Computed values

When the (001) surface of theta-Al2O3 in C2/m (10.9 Å film) is calculated with PBEsol+D3(BJ), the computed smallest direct gap is 2.891 eV. Measurements on bulk Al2O3 (α, R-3c) find a band gap of 8.7 eV (single crystal).